Calculated properties

We ran DFT-LDA on TaMnIr6 (space group #123) (spins up-up-down) (remark: doubtful) and found that its energy relative to the ferromagnetically initialized state is 56.28 meV per Mn atom.

We ran MS-PBEl on LaPdMnGe2 (space group I-4m2) (spins up-up-down) (remark: doubtful) and found that its energy relative to the ferromagnetically initialized state is 48.74 meV per Mn atom.

When MnCu4In (space group F-43m) (spins up-up-down-down) is calculated with DFT-LDA (remark: doubtful), the energy relative to the ferromagnetically initialized state is 48.57 meV per Mn atom.

We ran HSE06 hybrid DFT on MnPdP (space group #189) (spins 120° order) (remark: doubtful: the result may owe much to the strain of another method's geometry) and found that its energy relative to the ferromagnetically initialized state is 66.74 meV per Mn atom.

When Y3Ni2MnAl3 (space group P-62m) (spins up-up-down) is calculated with r2SCAN meta-GGA (remark: doubtful), the energy relative to the ferromagnetically initialized state is -12.27 meV per Mn atom.

We ran HSE06 hybrid DFT on Mn3Cu3Se8 (space group #166) (spins 120° order) (remark: doubtful: the result may owe much to the strain of another method's geometry) and found that its energy relative to the ferromagnetically initialized state is 104.9 meV per Mn atom.

When MnAl2Ga (space group #194) (spins up-up-down-down) is calculated with r2SCAN meta-GGA (remark: doubtful: it includes the strain energy of another functional's geometry), the energy relative to the ferromagnetically initialized state is -45.52 meV per Mn atom.

We ran r2SCAN meta-GGA on Mn2AlB2 MAB phase (spins up-up-down) (remark: doubtful: it includes the strain energy of another functional's geometry) and found that its energy relative to the ferromagnetically initialized state is -21.76 meV per Mn atom.

We ran HSE06 hybrid DFT on CoMnVS4 (space group #8) (spins up-up-down) (remark: doubtful: it includes the strain energy of another functional's geometry) and found that its energy relative to the ferromagnetically initialized state is 303.6 meV per Mn atom.

We ran r2SCAN meta-GGA on Heusler Cu2MnSn (spins tetrahedral) (remark: doubtful) and found that its energy relative to the ferromagnetically initialized state is 76.95 meV per Mn atom.

We ran optPBE-vdW on Mn4Ir3PtSn4 (space group #215) (spins up-up-down-down) (remark: doubtful) and found that its energy relative to the ferromagnetically initialized state is -70.72 meV per Mn atom.

When TiMnAs (space group #189) (spins up-up-down) is calculated with LDA+SOC (remark: doubtful: it includes the strain energy of another functional's geometry), the energy relative to the ferromagnetically initialized state is -3.522 meV per Mn atom.

We ran DFT-LDA on MnSnSe4 (space group #10) (spins up-down-up-down) (remark: doubtful) and found that its energy relative to the ferromagnetically initialized state is 49.42 meV per Mn atom.

We ran r2SCAN meta-GGA on MnBPb (space group #11) (spins up-up-down-down) (remark: doubtful) and found that its energy relative to the ferromagnetically initialized state is 66.39 meV per Mn atom.

When MnIr3 (space group #139) (spins 120° spiral) is calculated with DFT-LDA (remark: doubtful), the energy relative to the ferromagnetically initialized state is -29.90 meV per Mn atom.

When MnNiGe (space group #194) (spins 90° spiral) is calculated with rVV10 (remark: doubtful), the energy relative to the ferromagnetically initialized state is 30.76 meV per Mn atom.

When Mn3Ge (space group #221) (spins up-up-down) is calculated with DFT-LDA (remark: doubtful: it includes the strain energy of another functional's geometry), the energy relative to the ferromagnetically initialized state is 32.94 meV per Mn atom.

We ran r2SCAN meta-GGA on MnSnGe (space group I4mm) (spins up-up-down-down) (remark: doubtful) and found that its energy relative to the ferromagnetically initialized state is 89.21 meV per Mn atom.

We ran r2SCAN meta-GGA on YMnC2 (space group #63) (spins up-up-down-down) (remark: doubtful) and found that its energy relative to the ferromagnetically initialized state is 112.7 meV per Mn atom.

We ran HSE06 hybrid DFT on Rb2MnCl6 (space group Fm-3m) (spins up-up-down-down) (remark: doubtful: the k-mesh, or the interpolation on it, may be too coarse) and found that its energy relative to the ferromagnetically initialized state is -14.34 meV per Mn atom.

We ran r2SCAN meta-GGA on B20 MnGe (spins up-up-down-down) (remark: doubtful) and found that its energy relative to the ferromagnetically initialized state is 43.27 meV per Mn atom.

We ran DFT-LDA on MnAlGe (space group Pmmn) (spins 90° spiral) (remark: doubtful) and found that its energy relative to the ferromagnetically initialized state is 63.66 meV per Mn atom.

When YbMnSb2 (space group #129) (spins up-down-up-down) is calculated with GGA-PBEsol (remark: doubtful), the energy relative to the ferromagnetically initialized state is -25.16 meV per Mn atom.

When RbKMnF6 (space group F-43m) (spins up-up-down-down) is calculated with HSE06 hybrid DFT (remark: doubtful: the k-mesh, or the interpolation on it, may be too coarse), the energy relative to the ferromagnetically initialized state is -1.079 meV per Mn atom.